formula  space group  case  functional  remark  result
monoclinic ZrO2  P21/c  Cl on O's site next to Nb on Zr's site, charge +1, spin 1/2, on the O site with 3 Zr at a mean 2.09 Å, about C1 symmetry, nucleus: O with 1 Nb at 2.10 Å and 3 Zr at 2.17 to 2.27 Å, 2.1 Å from the atom with the most spin  PBEsol on HSE06 geometries  -  ¹⁷O A<sub>iso</sub> -1.02 MHz; anisotropic part b of the ¹⁷O hyperfine interaction (A∥ = a<sub>iso</sub> + 2b) -3.59 MHz; ¹⁷O quadrupole coupling constant 1.13 MHz; net spin within the atom's Voronoi cell 0.027 electrons
monoclinic hafnium(IV) oxide  P2<sub>1</sub>/c  complex formed by a Si-on-Hf substitution and a S-on-O substitution, charge -1, spin 1/2, on the O site with 4 Hf at a mean 2.20 Å, about C1 symmetry, nucleus: O with 3 Hf at 2.08 to 2.15 Å, 2.72 Å from the atom with the most spin  DD-PBE0 on HSE06 geometries  this charge is never the stable one  ¹⁷O A<sub>iso</sub> -35.7 MHz; anisotropic part b of the ¹⁷O hyperfine interaction (A∥ = a<sub>iso</sub> + 2b) -3.19 MHz; ¹⁷O quadrupole coupling constant 0.92 MHz; net spin within the atom's Voronoi cell 0.044 electrons
alpha-aluminum(III) oxide  R-3c  Ni interstitial defect, charge +3, spin 1/2, about Ci symmetry, nucleus: O with 1 Ni at 1.85 Å and 4 Al at 1.92 to 2.20 Å, 1.85 Å from the atom with the most spin, mean of 2 alike  hybrid DFT (HSE06)  -  ¹⁷O A<sub>iso</sub> -10.3 MHz; anisotropic part b of the ¹⁷O hyperfine interaction (A∥ = a<sub>iso</sub> + 2b) -0.64 MHz; ¹⁷O quadrupole coupling constant -4.81 MHz; asymmetry of the EFG tensor 0.63; net spin within the atom's Voronoi cell -0.008 electrons; l = 0 projected spin population in the atom's PAW sphere 0.001 electrons
ordered Hf<sub>0.5</sub>Zr<sub>0.5</sub>O<sub>2</sub>  Pc  complex formed by a Sr-on-Hf substitution and a C-on-O substitution, polar orthorhombic phase, Hf and Zr in alternate (001) planes, charge -1, spin 1/2, on the O site with 2 Hf and 1 Zr at a mean 2.11 Å, about C1 symmetry, nucleus: O with 2 Hf at 2.13 to 2.28 Å and 2 Zr at 2.18 to 2.20 Å, 2.62 Å from the atom with the most spin  hybrid DFT (HSE06)  -  ¹⁷O A<sub>iso</sub> -14.7 MHz; anisotropic part b of the ¹⁷O hyperfine interaction (A∥ = a<sub>iso</sub> + 2b) -4.30 MHz; ¹⁷O quadrupole coupling constant -1.32 MHz; asymmetry of the EFG tensor 0.81; net spin within the atom's Voronoi cell 0.028 electrons; l = 0 projected spin population in the atom's PAW sphere 0.002 electrons